{"formula": "TaNbCN", "sg": "Imm2, No. 44", "xc": "rMS-RPBEl", "formation energy [eV/atom]": -0.60}
{"formula": "sodium alanate (NaAlH4)", "sg": "Cmcm, No. 63", "xc": "PET-MAD-S 1.6+D3(BJ) (machine-learned potential)", "formation energy [eV/atom]": -0.16, "experiment": "NaAlH4 (I41/a): formation enthalpy = -115.5 kJ/mol (298 K)"}
{"formula": "Li3H3As2", "sg": "Pm", "xc": "N12", "formation energy [eV/atom]": -0.14}
{"formula": "La3Au3BiSbPH3", "sg": "R3", "xc": "PBEsol", "formation energy [eV/atom]": -0.77}
{"formula": "B4P2AsSb", "sg": "Pmm2, No. 25", "xc": "r2SCAN", "remark": "doubtful: it includes the strain energy of another functional's geometry", "formation energy [eV/atom]": -0.10}
{"formula": "ordered Mg0.5Zn0.25Hg0.25S", "sg": "P-42m, No. 111", "xc": "rSCAN", "remark": "doubtful: it includes the strain energy of another functional's geometry", "formation energy [eV/atom]": -1.14}
{"formula": "NiSiP2", "sg": "P-4m2, No. 115", "xc": "PET-OMat-S (machine-learned potential)", "formation energy [eV/atom]": -0.27}
{"formula": "CsAlSeS", "sg": "Ama2", "xc": "PET-OMAD-S (machine-learned potential)", "formation energy [eV/atom]": -1.25}
{"formula": "C40 VSi2", "sg": "P6222", "xc": "rSCAN", "remark": "doubtful: it includes the strain energy of another functional's geometry", "formation energy [eV/atom]": -0.45, "experiment": "formation enthalpy = -122.2 kJ/mol (hexagonal, 298 K)"}
{"formula": "ZrRhPdCu", "sg": "Pmmm, No. 47", "xc": "LDA", "remark": "doubtful: it includes the strain energy of another functional's geometry", "formation energy [eV/atom]": -0.65}
{"formula": "bismuth oxysulfide (Bi2O2S)", "sg": "P-3m1, No. 164", "xc": "RPA@r2SCAN", "formation energy [eV/atom]": -1.05}
{"formula": "β-gallium(III) selenide", "xc": "PET-OMat-S (machine-learned potential)", "formation energy [eV/atom]": -0.58, "experiment": "Ga2Se3 (cubic, F-43m): formation enthalpy = -408.8 kJ/mol (298 K)"}